DFT results

[r2SCAN+rVV10] full-Heusler TlNa2Sb (111) surface (remark: may be polar): surface energy = 0.5 J/m2
[r2SCAN meta-GGA] lanthanum platinum germanide (LaPt2Ge2) [#14], (10-1) slab: surface energy = 1.2 J/m2
[r2SCAN meta-GGA] Nb7RhGa24 [P4/mmm], (110) surface: surface energy = 1.3 J/m2
[r2SCAN meta-GGA] Bi3SbS6 [P21/m], (301) surface: surface energy = 0.2 J/m2
[r2SCAN+rVV10] SrRhBi2 intermetallic [#129], (102) slab: surface energy = 0.7 J/m2
[r2SCAN meta-GGA] Cu8Au intermetallic [#139], (101) slab: surface energy = 1.7 J/m2
[r2SCAN meta-GGA] copper aluminum sulfide (Cu3AlS4) [#215], (331) slab: surface energy = 0.7 J/m2
[r2SCAN+rVV10] ScAsO4 [I41/a], (001) surface: surface energy = 1.0 J/m2
[r2SCAN meta-GGA] Cu8Mg4Ge4PTe15 [Cm], (001) surface: surface energy = 0.4 J/m2
[r2SCAN+rVV10] Tl3VSe2S2 [Fmm2], (110) surface: surface energy = 0.3 J/m2
[r2SCAN meta-GGA] sodium calcium tin sulfide (Na2CaSnS4) [#82], (001) slab: surface energy = 0.5 J/m2
[r2SCAN meta-GGA] Hf4RuCu intermetallic [#123], (103) slab: surface energy = 2.0 J/m2